DFT results

r²SCAN run on OsN2F3 [C2/c] finished: E_compound − E_competing phases = 82 meV atom⁻¹
PBE0 run on NaMgAlF6 [P321] finished: calculated Eg (direct) = 10.36 eV, density = 3.10 g/cm³, E_compound − E_competing phases = 25 meV atom⁻¹
r²SCAN run on Ra3AsI3 [Pmmm] finished: magnetization M = 0.0 μB/atom
GGA-PBEsol run on KNaTiF6 [P4/nmm] finished: density = 2.58 g/cm³
r²SCAN run on CrPS [Pmn21] finished: density = 3.82 g/cm³, E_compound − E_competing phases = 84 meV atom⁻¹, cohesion energy = 3.93 eV atom⁻¹
GGA-PBE run on Cu2Be4S3 [P-4m2] finished: E_form = -0.5 eV atom⁻¹
GGA-PBEsol run on Ca2V3O5 [P42] finished: calculated VBM–CBM gap = 0.6 eV
r²SCAN+rVV10 run on Rb2Pt3Te4 [Fddd] finished: E_form = -0.7 eV atom⁻¹
r²SCAN run on LaIr2B2 [P4/nmm] finished: density = 11.60 g/cm³, E_compound − E_competing phases = 286 meV atom⁻¹, cohesion energy = 6.67 eV atom⁻¹, density of states at the Fermi level = 0.41 per eV per atom
r²SCAN run on Co2Rh2Pt [P41212] finished: E_form = -0.1 eV atom⁻¹
r²SCAN run on LiOCN [R3m] finished: cell volume per atom = 11 Å^3/atom
r²SCAN run on B8Se12S3I6 [P21/m] finished: magnetization M = 0.0 μB/atom